Calculated properties

hybrid DFT (HSE06) predicts that the V_{O}-Nb_{Zr} complex in monoclinic ZrO₂ (charge 0, spin 1/2, on the O site with 4 Zr at a mean 2.21 Å, about C1 symmetry, nucleus: Zr with 7 O at 2.05 to 2.27 Å, 3.57 Å from the atom with the most spin) (remark: hardly checked against measurements for such a metal; the isotropic part is numerically unsure by about 3 MHz; the isotropic part lacks core polarization) has an isotropic ⁹¹Zr hyperfine coupling a of -5.15 MHz.